DFT-HSE06 predicts that CdPb2S3 (I4/mmm) (biaxial ε∥ = +1.5%, (110) plane) has a cell parameter a of 4.192 Å, a c of 17.54 Å, a density of 6.714 g/cm³, a mean NN distance of 2.665 Å, a d_min(S–first shell) of 2.584 Å and a longest center-to-vertex distance in the S coordination polyhedron of 3.439 Å. DFT-r2SCAN predicts that Au6PdTi (C2/m) (-2% uniaxial strain parallel to [100]) has a cell parameter a of 8.810 Å, a b lattice parameter of 4.147 Å, a c of 8.360 Å, a density of 16.44 g/cm³, a mean NN distance of 2.826 Å and a d_min(Ti–first shell) of 2.833 Å. DFT-r2SCAN gives In4GeS3 (I4/mmm) a cell parameter a of 5.622 Å, a c of 11.20 Å, a density of 5.891 g/cm³, a mean NN distance of 2.792 Å, a d_min(S–first shell) of 2.801 Å and a longest center-to-vertex distance in the S coordination polyhedron of 2.828 Å. DFT-r2SCAN gives GaZnNi4Hf2 (P-3m1) (+1.6% uniaxial strain parallel to [1-100]) a cell parameter a of 4.079 Å, a c of 7.916 Å, a density of 10.71 g/cm³, a mean NN distance of 2.486 Å, a d_min(Ga–first shell) of 2.431 Å and a longest center-to-vertex distance in the Ga coordination polyhedron of 2.458 Å.